Computed values

Formula, Symmetry, System, Theory, Remark, "Ea(Y, ∥ c, 300 °C) for net transport, non-tracer [eV]", log₁₀ of the c-axis Y diffusivity for net mass transport (not the tracer diffusivity) in cm²/s at 100 °C, log₁₀ of the c-axis Y diffusivity for net mass transport (not the tracer diffusivity) in cm²/s at 300 °C, log₁₀ of the c-axis Y diffusivity for net mass transport (not the tracer diffusivity) in cm²/s at 400 °C
Al3Y, P63/mmc, 0.2 at.% excess Y, PBEsol + transition-state theory with r2SCAN vibrations, the same calculation in r2SCAN missed its lab check on diffusion in compounds; a lower path may exist, 1.42, -23.8, -17.1, -15.3